Calculated properties

We ran r2SCAN+rVV10 on the (101) surface of CoAuSn4 [P4/mmm] (3.7 Å film) and found that its WF is 4.39 eV.
We ran HSE06 on the (10-10) surface plane of InAl2P2As [P6_3mc] (6.9-Å-thick slab) and found that its E_vac − E_CBM is 3.72 eV.